Computed values

crystal & symmetry & case & theory & remark & result \\
\hline
SiO$_2$(101) (α-cristobalite, 4.9 single silanols/nm²) & - & reaction O-H* + TiBr4 → O-TiBr3* + HBr (first ligand exchange), periodic cell with a 1.63 nm² cross section & transition-state theory on r2SCAN+rVV10 & this method missed its lab check on barriers & log10 of the reaction rate per free site (s⁻¹) from the gas phase at 1 Torr and 100 °C 0.6; log10 of the reaction rate per free site (s⁻¹) from the gas phase at 1 Torr and 200 °C 0.4; log10 of the reaction rate per free site (s⁻¹) from the gas phase at 1 Torr and 300 °C 0.3; log10 of the reaction rate per free site (s⁻¹) from the gas phase at 1 Torr and 400 °C 0.2; log10(k$_f$/s⁻¹) at 100 °C starting from the adsorbed pre-reaction complex 4.7; log10(k$_f$/s⁻¹) at 200 °C starting from the adsorbed pre-reaction complex 6.3 \\
silicon (100)-(2×1) with a single hydrogen on each dimer atom & - & etch step (*Si)2(*SiH)GeH + F2(g) → (*Si)2GeHF + *SiHF (F2 breaking the Ge-Si dimer bond; Ge in place of the reacting Si atom), lateral cell area of 1.18 nm² & r2SCAN+rVV10 & - & d_Ge-F (new bond, product) 1.77 Å; d_Si-F (new bond, product) 1.60 Å \\
H$_3$PO$_4$-promoted aqueous-phase hydrolysis of the Si-N linkage in the Si(CH$_3$)(NH$_2$)$_2$-NHSiH$_3$ cluster representing SiCN & - & with 3 extra explicit water molecules and 1 M etchant, via an associative route & B3LYP-D4/C-PCM & this method missed its lab check; probably overstates the barrier, as another protonated group would leave first; ωB97M-V's Si-N barriers are far below those from measured etch rates & ΔG at 25 °C from the lower to the upper of the two points defining the ωB97M-V barrier 26.7 kJ mol⁻¹ \\
IrAl(110) slab with one As atom substituted at the Ir site 0.3 Å below its Al/Ir-terminated surface & - & relaxed As position: off-site & rev-vdW-DF2 & this method missed its lab check on pure metals & substitutional incorporation energy (As source: gaseous AsH$_3$ minus 3/2 H$_2$, Ir sink: crystalline Ir) 0.02 eV; segregation energy E$_{seg}$ with respect to the same type of site at a depth of 4.4 Å (negative if this site is favoured) -2.67 eV \\
polar orthorhombic (Pca21) Hf0.5Zr0.5O2 with S on 6.25% of the anion sites & - & stress-free, one quasi-random Hf16Zr16O60S4 cell, single domain, axis 1 the long one and 3 along the polarization as counted from fluorite & r2SCAN+rVV10 & not checked against measurements & elastic stiffness constant C$_{44}$ 52 GPa; elastic stiffness constant C$_{55}$ 86 GPa; elastic stiffness constant C$_{66}$ 128 GPa \\
amorphous Al2O3 with 7.2 OH per nm² & - & Mo(CO)6 adsorbed on a full inhibitor layer of isopropanol (bound by iPrOH + OH* → C3H7O* + H2O; 3.6 per nm²), 1.11 nm² cell & transition-state theory on HSE06-D3(BJ)//r2SCAN+rVV10 & not checked against measurements; one patch of a glass that a learned potential made; the slab has a lower form; with estimated vibrations & activation energy of non-dissociative desorption at 250 °C (Arrhenius) 0.37 eV; log10[k$_{des}$,mol (s⁻¹)] at 150 °C 12.0; log10[k$_{des}$,mol (s⁻¹)] at 250 °C 12.9 \\
C & Fd-3m & N on C's site next to a vacancy of C, charge -2, spin 1/2, about Cs symmetry, nucleus: C with 4 C at 1.53 to 1.55 Å, 2.45 Å from the atom with the most spin, mean of 2 alike, the higher in isotropic coupling's size of 2 such & r2SCAN on HSE06 geometries & - & spin density integrated over the atom's Voronoi cell 0.021 electrons \\
Al$_2$O$_3$ on (001)-oriented Ge & - & O atom (bonded to 2 Ge at 1.78 to 1.80 Å with an angle of 136°; 0.2 Å into the amorphous Al2O3 from the interface) in a stack & PBEsol ΔSCF on HSE06 geometries & atoms' shifts narrowly missed their lab check; one small model of the interface & O 1s CLS vs. mean BE inside a-Al$_2$O$_3$ -0.84 eV; O 1s binding-energy shift in the initial-state approximation, referenced to the mean line inside the amorphous Al$_2$O$_3$ layer 0.68 eV; screening contribution to the O 1s binding energy shift relative to the average in the amorphous Al$_2$O$_3$ interior -1.52 eV \\
tetragonal (P42/nmc) ZrO2 with Sr on 3.12% of the cation sites and compensating vacancies on 1.56% of the O sites & - & clamped to the polar phase's (111) plane at 0% biaxial strain, in its own lowest orientation, one quasi-random Zr31SrO63 cell & r2SCAN+rVV10 & not checked against measurements & average high-frequency dielectric constant ε$_∞$ 5.03 \\
amorphous MoO3 with 4.1 OH per nm² (a model of molybdenum's native oxide) & - & tetrakis(dimethylamido)hafnium adsorbed on a full inhibitor layer of aniline (bound by aniline + OH* → C6H6N* + H2O; 2.7 per nm²), less one molecule per cell,, 1.46 nm² cell & r2SCAN+rVV10 & one patch of a glass that a learned potential made & shortest distance from the molecule's Hf to the surface's O 2.16 Å; height of the precursor Hf atom above the topmost heavy atom of the undisturbed layer -1.0 Å; net Bader charge on the adsorbed molecule 0.89 e \\
the gas-phase reaction GaH2(nPr) → GaH + C3H8 & - & - & r2SCAN-D4//PBE0-D3(BJ) & not checked against measurements & enthalpy of reaction at 298 K 58.3 kJ mol⁻¹ \\
2H-WSe2 & P63/mmc & vacancy of Se next to interstitial H, 2H polytype, at the measured lattice, charge +1, C3v symmetry, local vibrational mode: the highest of 2 & DFT (r2SCAN) & - & harmonic vibrational frequency 1044 cm^-1; wavenumber ν̃ in the harmonic approximation for ²H on the defect's H site 740 cm^-1 \\
the reaction Sc(acac)* → Sc* + acac* on Al/Sc-terminated Al3Sc(111) & - & acac: acetylacetonate & RPBE//rev-vdW-DF2 & this method puts whole depositions too far uphill & reaction energy relative to isolated adsorbed species, without coadsorbate interactions 1.90 eV \\
single nickel atom adsorbed on the silicon-terminated (101) face of NiSi in the MnP structure & - & surface atoms displaced to the lowest-energy structure found in the as-cut cell & DFT-PBEsol & the same calculation in r2SCAN missed its lab check on pure metals' adatoms; may depend on the cell's size; this form of the face wouldn't be stable in equilibrium & E$_{m∥}$, migration barrier in the [010] direction 0.69 eV; migration energy in the [010] direction referenced to the lowest metastable state on the path 0.45 eV; energy barrier to migration at right angles to [010] 1.44 eV \\
polar Pca2₁ phase of Hf$_{0.5}$Zr$_{0.5}$O$_2$ with 3.12 cat.% Mg and compensating vacancies on 1.56% of O sites & - & (001) film, biaxial strain ε = +2%, one quasi-random cation arrangement in a Zr$_{16}$Hf$_{15}$MgO$_{63}$ cell & r2SCAN+rVV10 & - & effective CN of O 3.3; mean bond distance of O to its bonded neighbours 2.145 Å \\
O-covered Rh(100) at a coverage of 3.5 O atoms/nm², starting from the clean surface & - & lateral cell area of 1.15 nm² & r2SCAN+rVV10 & from a provisional projection; its electronic state is in doubt & ICOHP_avg,before of retained Rh–Rh back bonds for surface Rh that ends up bonded to 1 added O -1.33 eV; mean ICOHP of the intact Rh–Rh back bonds after modification, for surface Rh bonded to 1 added O -1.20 eV \\
InGaZnO$_4$ in the amorphous state & - & O atom (bonded to 2 In and 2 Zn; 3.53 Å from the defect) at interstitial H (charge -1; as a hydroxyl; nearest metals Ga at 2.5 Å, In at 2.7 Å, In at 2.9 Å, In at 2.9 Å and Zn at 3.0 Å) & HSE06 on r2SCAN geometries & such values missed their lab check; a learned potential made the glass; it may ionize in a larger cell; metals trap two of the electrons, and in HSE06 such forms are almost never as stable as charge +1; includes a lasting rearrangement of the glass & NQCC C_Q for ¹⁷O 1.96 MHz \\
HCOOH adsorbed on the hydroxylated anatase TiO$_2$ (001) surface (4.7 terminal OH nm⁻²) & - & undissociated, 0.78 molecules/nm² & RPBE-D3//r2SCAN+rVV10 & not checked against measurements; the real surface's reconstruction is left out & adsorption energy (negative if bound) -0.69 eV \\
ZrSi$_2$ & Cmcm, orthorhombic & Zr-rich by 0.2 at.% & PBEsol + dilute-defect thermodynamics & the same calculation in r2SCAN missed its lab check on diffusion in compounds & sum of effective vacancy formation and migration energies for Si vacancy diffusion along b at 300 °C 1.81 eV; sum of effective formation and migration energies for Si interstitial diffusion along b at 300 °C 5.25 eV \\
Zn+V co-substituted rocksalt AlN (cation-site fractions: 33.3% Zn, 16.7% V) & - & σ = 0, single SQS configuration, Al$_{24}$Zn$_{16}$V$_8$N$_{48}$ & r2SCAN+rVV10 & - & effective CN of Al 5.7; mean bond distance of Al to its bonded neighbours 2.032 Å; effective CN of V 4.2; mean bond distance of V to its bonded neighbours 1.899 Å; effective CN of Zn 5.7; mean bond distance of Zn to its bonded neighbours 2.142 Å \\
Cu(111) (clean surface) & - & (cyclopentadienyl)tris(dimethylamido)hafnium adsorbed on a full inhibitor layer of HCOOH (bound by HCOOH → CHO2* + ½ H2; 6.7 per nm²), supercell area 1.48 nm², p$_{gas}$ = 10 Pa & transition-state theory on optB88-vdW//r2SCAN+rVV10 & not checked against measurements; with estimated vibrations & log10 of the equilibrium fractional coverage by the intact molecule at 250 °C, ignoring reactions -5.0 \\
gas-phase reaction LiCp → Li + Cp & - & - & PBE0-D3(BJ) & not checked against measurements & BDE_298 348.1 kJ mol⁻¹; molar reaction entropy Δ_rS_m at 298 K and 1 bar 152 J/(mol K) \\
bond scission in CH$_3$O* yielding HCHO* + H* on Si-terminated HfSi(210) (axes chosen so that b < c < a) & - & - & harmonic transition-state theory on r2SCAN+rVV10//rev-vdW-DF2 & the same calculation in rev-vdW-DF2 missed its lab check on barriers & log10(k$_f$/s⁻¹) at 200 °C -2.3; log10(k$_f$/s⁻¹) at 300 °C 0.1; log10(k$_f$/s⁻¹) at 400 °C 1.8; lg(k$_{rev}$/s⁻¹) at 300 °C, site-normalised, unit coverages 5.2 \\
one Sr atom on suspended graphene with a hexa-vacancy comprising one hexagonal ring & - & - & RPBE on r2SCAN+rVV10 geometries & the same calculation in r2SCAN+rVV10 missed its lab check & E$_{sheet}$ + E$_{free}$ atom − E$_{sheet}$+atom at the most stable site 6.12 eV; energy relative to an adatom on the pristine sheet at its deepest site -5.76 eV \\
initially bare Ir(111), after adsorbing 11.8 I per nm² & - & reaction 1/2 I2(g) → I(surface), 0.76 nm² cell & RPBE//r2SCAN+rVV10 & r2SCAN+rVV10 missed its lab check; a rebuilt layer, which a real surface needn't reach & ΔE$_r$ averaged over coverage from 0 to this value -0.34 eV; coverage-averaged reaction energy, 7.9 nm⁻² → this coverage 0.12 eV \\
O-transfer step from adsorbed PF$_2$O to the Ru(0001) surface, PF$_2$O* → PF$_2$* + O* & - & - & harmonic transition-state theory on optB88-vdW//rev-vdW-DF2 & the same calculation in rev-vdW-DF2 missed its lab check on barriers & log10(k$_f$/s⁻¹) at 200 °C 0.8; log10(k$_f$/s⁻¹) at 300 °C 2.9; log10(k$_f$/s⁻¹) at 400 °C 4.4; lg(k$_{rev}$/s⁻¹) at 300 °C, site-normalised, unit coverages 0.4 \\
4H-SiC & - & nearest-neighbor V$_{\mathrm{Si}}$–Cl$_{\mathrm{C}}$ pair, 4H polytype, charge +2, spin 3/2, on the hexagonal site of Si and the quasi-cubic site of C, about Cs symmetry, nucleus: C with 3 Si at 1.84 to 1.85 Å, with the most spin, mean of 3 alike & hybrid DFT (HSE06) & a state with opposed spins is lower; the ground state is unsure & principal ¹³C hyperfine coupling constant of smallest magnitude 11.3 MHz; ¹³C hyperfine principal value A$_2$ (intermediate in magnitude) 11.5 MHz; principal ¹³C hyperfine coupling constant of largest magnitude 75.6 MHz; part of the ¹³C hyperfine constant a$_{iso}$ due to core-electron spin polarization -24.6 MHz \\
isolated Mg⁰–Xe⁰ atom pair & - & unrestricted formalism, lowest electronic state obtained & scalar-relativistic r2SCAN & - & expectation value of the total spin-squared operator S² at r = 1.1 Å 0.00; expectation value of the total spin-squared operator S² at r = 1.2 Å 0.00; expectation value of the total spin-squared operator S² at r = 1.3 Å 0.00; expectation value of the total spin-squared operator S² at r = 1.4 Å 0.00; expectation value of the total spin-squared operator S² at r = 1.5 Å 0.00; expectation value of the total spin-squared operator S² at r = 1.6 Å 0.00 \\
Ti$_3$SiC$_2$ & P6$_3$/mmc, hexagonal & Ru$_{\mathrm{C}}$ center & optB86b-vdW on r2SCAN geometries & not checked against measurements & solution energy of Ru relative to bulk Ru and diamond 5.65 eV \\
polar Pca2₁ phase of ZrO$_2$ with 3.12 cat.% Cd and compensating vacancies on 1.56% of O sites & - & mechanically free, single Zr$_{31}$CdO$_{63}$ SQS, monodomain, long axis as 1, polarization as 3, sign of P taken from the fluorite reference & hybrid DFT (HSE06) & not checked against measurements & e$_{33}$ -1.18 C m⁻²; e$_{31}$ -1.74 C m⁻²; e$_{32}$ -1.72 C m⁻²; e$_{15}$ -0.27 C m⁻²; e$_{24}$ 0.60 C m⁻² \\
beta-Si3N4 & P63/m & interstitial N, charge -3, C3h symmetry, atom: the defect's N, with 3 Si as neighbours & RPBE at r2SCAN's lattice & - & highest single-atom vibrational wavenumber with all other atoms frozen 858 cm^-1 \\
In-Ga-Zn oxide (amorphous, 1:3:2 metal atomic ratio) & - & Zn atom (neighbours O at 1.92, 1.96, 2.03 and 2.49 Å; nearest metal Ga at 2.82 Å; 1.78 Å from the defect) at an O vacancy (charge +1; the missing O was bonded to 1 In, 1 Ga and 2 Zn; nearest metals Ga at 1.6 Å, Zn at 1.8 Å, In at 2.6 Å, Zn at 2.8 Å and Ga at 3.4 Å) & LAK on r2SCAN geometries & a learned potential made the glass; this form is never the stable one in HSE06 & s-orbital spin population in the atom's PAW sphere 0.016 electrons; l = 1 projected spin population in the atom's PAW augmentation sphere 0.021 electrons; d spin density integrated over the atom's PAW sphere 0.011 electrons \\